Computed values

1. gamma-InSe (space group R3m), -2.4% biaxial strain in the (10-10) plane: HSE06+D3 ε⊥ (normal to the (10-10) plane) 1.091 %
2. rhombohedral Al4Zr2C5 (space group R-3m), under biaxial strain of -1.5% in the (10-10) plane: r²SCAN ε⊥ (normal to the (10-10) plane) 0.790 %